Simulation summary

1. Zr₂Pd₂LiAg (Amm2, No. 38): HSE06 (remark: doubtful: the cell and its end members may not have kept one structure) formation energy referenced to the I4mm phases of ZrPdAg and ZrPdLi -19.43 meV per atom